First-principles data

PBEsol gives LuSc3Ti2Co6 [Cm] a mean distance from Sc to its 14 nearest neighbours of 2.843 Å and a mean distance from Lu to its 14 nearest neighbours of 2.860 Å.